{"compound": "clean m-ZrO2(-111)", "system": "surface Zr atom (bonded to 6 O, and to Cl of the adsorbate; 1.4 Å below the adsorbate-free surface's top heavy atom; one of 4 alike) beside intact adsorbed HfCl4, coverage 0.75 per nm²", "method": "PBEsol ΔSCF on r²SCAN+rVV10 geometries", "remark": "its lab check passed, but had no case like this; partly dissociated, with a bond stretched by over 18%; less sure for a transition metal in a compound", "Zr 3d5/2 chemical shift referenced to the substrate's own Zr 3d5/2 line [eV]": -0.02}
{"compound": "α-cristobalite SiO2(101) surface with 4.9 single silanol groups per nm²", "system": "Zr atom (in C7H12NZr; bonded to H, N and 5 C, and to O of the surface) of the adsorbed product of the step O-Zr(C5H5)(NMe2)2* → O-ZrH(C5H5)(NMe2)* + MeN=CH2 (earlier: ZrCp(NMe2)3 binds at O-H and loses NMe2 as HNMe2), coverage 0.61 per nm²", "method": "r²SCAN ΔSCF on r²SCAN+rVV10 geometries", "remark": "not checked against measurements; the product may have lower forms; less sure for a transition metal in a compound", "core-level Zr 3d5/2 binding-energy shift (relative to Zr bonded to 3 N and 5 C in gaseous ZrCp(NMe2)3) [eV]": 1.16, "initial-state part of the Zr 3d5/2 shift (relative to Zr bonded to 3 N and 5 C in gaseous ZrCp(NMe2)3) [eV]": 1.56, "final-state (screening) part of the Zr 3d5/2 shift (relative to Zr bonded to 3 N and 5 C in gaseous ZrCp(NMe2)3) [eV]": -0.40}